DFT results

Compound & Symmetry & Theory & Result \\
\hline
Pd$_{3}$W & P4/mmm & MACE-MPA-0 (machine-learned potential) & bulk modulus K 203 GPa \\
ordered Sn$_{0.125}$Si$_{0.875}$ & I$\bar{4}$2m & DFT-r2SCAN & cell volume per atom 21.6 Å³ per atom \\